First-principles data

| crystal | space group | case | method | remark | result |
|---|---|---|---|---|---|
| reaction Cu(hfac)2(g) + 2 [Al(N(CH3)2)3]2(g) + 4 H2(g) → CuAl2(s) + 2 Al(N(CH3)2)2(hfac)(g) + 8 HN(CH3)2(g) | - | hfac: hexafluoroacetylacetonate | ωB97M-V with measured sublimation enthalpies and rev-vdW-DF2's formation energy of the solid | this method missed its lab check | reaction enthalpy at 298 K 1.89 eV |
| amorphous SiOCN network in which 11% of the atoms are hydrogen (simulation cell Si<sub>40</sub>O<sub>40</sub>N<sub>18</sub>C<sub>10</sub>H<sub>14</sub>) | - | reaction Si-N + H2 → Si-H + H-N of one molecule with one Si-N bond, at one 1.77 Å bond picked as typical, with the attacked Si bonded to 1 O, 2 N and 1 C, and the leaving N to 3 Si at angles of 107° and 122° to the bond | r2SCAN+rVV10 | the glass is a bond-switching model; the attacked bond doesn't fully break | zero-point correction to the transition-state energy (relative to the free gas and the empty glass) 0.15 eV; zero-point correction to the reaction energy (from the free gas and the empty glass) 0.30 eV |
| In-Ga-Zn oxide (amorphous, 1:4:1 metal atomic ratio) | - | O atom (bonded to 1 In and 3 Ga; 3.99 Å from the defect) at an O vacancy (charge 0; the missing O was bonded to 3 Ga; nearest metals Ga at 1.4 Å, Ga at 1.6 Å, Ga at 2.1 Å, Ga at 2.8 Å and Ga at 3.4 Å) | LAK on r2SCAN geometries | such values missed their lab check; a learned potential made the glass | quadrupole coupling C_Q of ¹⁷O 2.38 MHz |
| Al<sub>3</sub>Zr (zirconium trialuminide) | I4/mmm | D023 structure | PBEsol + defect scattering theory | not checked against measurements | residual resistivity per at.% of excess Zr (dilute limit, with Zr on Al's site as the compensating defect, at the 4e Al site) 28.6 μΩ cm |
| non-crystalline InGaZnO<sub>4</sub> formed by cooling at 3 kelvin per picosecond | - | O atom (bonded to 1 In and 2 Zn; 1.83 Å from the defect) at an O vacancy (charge +2; the missing O was bonded to 2 In, 1 Ga and 1 Zn; nearest metals In at 2.4 Å, In at 2.5 Å, Zn at 2.5 Å, Ga at 2.9 Å and Ga at 3.4 Å) | LAK on r2SCAN geometries | such values missed their lab check; a learned potential made the glass | quadrupole coupling C_Q of ¹⁷O 5.02 MHz |
| gaseous Hf(NMe2)2(NEtMe)⁻ | - | singlet, anion of: bis(dimethylamido)(ethylmethylamido)hafnium | ωB97X-D3(BJ) | more diffuse functions might bind the anion more | zero-point energy 7.373 eV |
| alpha-alumina | R-3c | Bi on the Al site, neutral, 1e20 defects/cm³ | HSE06 (partly with r2SCAN force constants) + T-matrix and Boltzmann transport | the same calculation in r2SCAN missed its lab check | mean phonon-defect scattering rate (2 THz) 11 ns⁻¹; mean phonon-defect scattering rate (3 THz) 510 ns⁻¹; mean phonon-defect scattering rate (4 THz) 210 ns⁻¹; mean phonon-defect scattering rate (6 THz) 130 ns⁻¹; mean phonon-defect scattering rate (8 THz) 160 ns⁻¹; mean phonon-defect scattering rate (12 THz) 220 ns⁻¹ |
| wurtzite Al<sub>0.75</sub>Sc<sub>0.25</sub>N doped with 16.7% Y on the cation sites | - | (0001) film at +2% biaxial strain, one quasi-random Al28Sc12Y8N48 cell, single domain | r2SCAN+rVV10 | - | clamped-ion piezoelectric constant e33 -0.36 C/m²; internal-strain part of the piezoelectric constant e33 3.44 C/m²; clamped-ion elastic constant C33 324 GPa |
| the gas-phase dissociation AsCl2(NHMe) → AsCl2 + NHMe | - | - | PBE0-D3(BJ)//ωB97X-D3(BJ) | not checked against measurements | bond dissociation energy at 0 K 2.68 eV |
| low quartz (silica) | - | Br on the O site, net spin 1 μB at charge 0 and 0 μB at charge -1 | HSE06 hybrid DFT | such energies were too low in their lab check | vertical emission energy if radiative (electron capture at charge 0) 0.27 eV; vertical photoionization energy (electron release from charge -1) 4.72 eV; vertical emission energy if radiative (hole capture at charge -1) 3.10 eV; vertical photoionization energy (hole release from charge 0) 7.56 eV |
| In-Ga-Zn oxide (amorphous, 1:1:2 metal atomic ratio) | - | O atom (bonded to 1 Ga and 3 Zn; to 2 In and 2 Zn without the defect; 3.76 Å from the defect) at interstitial H (charge -1; as a hydroxyl; nearest metals In at 2.5 Å, In at 2.6 Å, In at 2.8 Å, Zn at 2.8 Å and Ga at 3.0 Å) | r2SCAN meta-GGA | not checked against measurements; a learned potential made the glass; metals trap two of the electrons, and in HSE06 such forms are almost never as stable as charge +1; includes a lasting rearrangement of the glass; without the cell's charged background, about 0.2 eV higher per unit of positive charge; with the core hole its sign may differ | initial-state O 1s binding-energy shift (relative to its element's mean in the defect-free film) 0.00 eV; initial-state O 1s binding-energy shift (relative to the same atom without the defect) 0.31 eV |
| adsorbed acetylacetonate decomposing to CH<sub>3</sub>C(O)CHC(CH<sub>2</sub>)O* + H* on an Al/Sc-terminated Al<sub>3</sub>Sc(111) slab | - | acac: acetylacetonate | r2SCAN+rVV10//rev-vdW-DF2 | the same calculation in rev-vdW-DF2 missed its lab check | activation barrier from the adsorbed reactant 0.78 eV |
| clean Si(001)-2×1, calculated in a cell of four dimers | - | reaction SiH2Cl2(g) → SiHCl2* + H* (dissociative adsorption) at the two atoms of one dimer (bare Si and bare Si), 1.18 nm² cell | r2SCAN+rVV10 | - | length of the new Si-Si bond in the product 2.33 Å; length of the new H-Si bond in the product 1.49 Å |
| wurtzite MgO with 3 Be for Mg in 16 formula units | - | lowest arrangement found, stress-free, space group Pm | HSE06 on r2SCAN+rVV10 geometries | not checked against measurements; the wurtzite cell's phonons weren't tested | computed band gap 5.1 eV |
| Cu (copper) | Fm-3m | in tension along [111], other stresses relaxed | r2SCAN meta-GGA | not checked against measurements; in r2SCAN an instability sets in before the peak | engineering tensile strain at the peak stress 22.5 % |
| monoclinic hafnium oxide | - | Co on the Hf site, charge +2, spin 3/2, about C1 symmetry, nucleus: O with 1 Co at 1.84 Å and 2 Hf at 2.11 to 2.15 Å, 1.84 Å from the atom with the most spin | PBEsol on HSE06 geometries | a lower, rearranged state exists; the ground state is unsure; another electronic state than HSE06's | isotropic ¹⁷O hyperfine coupling a -2.37 MHz; axial ¹⁷O hyperfine coupling b (A∥ = a + 2b) 3.86 MHz; quadrupole coupling eQVzz/h of ¹⁷O -6.05 MHz; net spin on the atom (in its Voronoi cell) 0.108 electrons |
| In-Ga-Zn oxide (amorphous, 1:1:4 metal atomic ratio) | - | Zn atom (bonded to 5 O at 1.98 to 2.25 Å), defect-free, quenched sample 1 | r2SCAN with semicore states | such values missed their lab check; a learned potential made the glass | quadrupole coupling C_Q of ⁶⁷Zn -13.4 MHz |
| beta-silicon nitride | - | vacancy-O pair (Va<sub>Si</sub>–O<sub>i</sub>), charge -3, spin 1/2, about Cs symmetry, nucleus: Si with 4 N at 1.73 to 1.75 Å, 2.86 Å from the atom with the most spin | DD-PBE0 on HSE06 geometries | the isotropic part lacks core polarization | isotropic ²⁹Si hyperfine coupling a 0.88 MHz; axial ²⁹Si hyperfine coupling b (A∥ = a + 2b) -0.67 MHz |
| vacant O site near the boundary between non-crystalline HfO<sub>2</sub> and non-crystalline In<sub>3</sub>GaZn<sub>2</sub>O<sub>8</sub> | - | 5.1 Å into the amorphous HfO2 from interface 1, total charge +2, reaction: H in the O vacancy + H on a nearby anion → the vacancy + H2 | HSE06 hybrid DFT | one path at one site in one model; the reactants have a lower arrangement; not checked against measurements | forward barrier 0.56 eV; reaction energy (final less initial state) 0.02 eV |
| Al(C2H5)3I adsorbed on Al-terminated Al3Ta(110) | - | - | rev-vdW-DF2 | - | shortest bond from adsorbate I to surface Al 2.75 Å; longest Al-C bond length within the adsorbate 2.03 Å; longest C-C bond length within the adsorbate 1.54 Å; Al-I bond length within the adsorbate 2.85 Å |
| oxygen vacancy with incorporated fluorine near the interface between amorphous HfO<sub>2</sub> and the amorphous InGa<sub>3</sub>Zn<sub>2</sub>O<sub>8</sub> beneath it | - | 0.7 Å into the amorphous InGa3Zn2O8 from interface 2 | r2SCAN meta-GGA | one site in one model; shallow levels aren't counted | stable charge across the gap of amorphous InGa3Zn2O8 1 e |
| the reaction Co(PF3)* → Co* + PF3* on Co/Si-terminated CoSi(100) | - | - | rev-vdW-DF2 | this method missed its lab check | activation barrier from the adsorbed reactant 0.45 eV |
| the reaction TaF2* → TaF* + F* on Si-terminated TaSi2(10-12) | - | - | harmonic transition-state theory on r2SCAN+rVV10//rev-vdW-DF2 | the same calculation in rev-vdW-DF2 missed its lab check on barriers | log10 of the forward rate constant in s⁻¹ (200 °C) 10.0; log10 of the forward rate constant in s⁻¹ (300 °C) 10.4; log10 of the forward rate constant in s⁻¹ (400 °C) 10.7; log10 of the backward rate constant in s⁻¹ (300 °C, per site at unit coverages) 9.6 |
| bare Mo(110) | - | reaction Mo(CO)6 → Mo(CO)5* + CO* at a full inhibitor layer of acetylacetone (enol) (bound by Hacac → C5H7O2* + ½ H2; 3.3 per nm²), 1.54 nm² cell, gas at 10 Pa | transition-state theory on r2SCAN+rVV10 | not checked against measurements; a by-product's leaving isn't counted; from a constrained structure, not a true saddle; the product can fall back, so it assumes a further step that takes 1 s; with estimated vibrations | log10 of the net rate per site in s⁻¹, ignoring competing reactions (150 °C) -21.6; log10 of the net rate per site in s⁻¹, ignoring competing reactions (250 °C) -20.4; log10 of the net rate per site in s⁻¹, ignoring competing reactions (350 °C) -19.5 |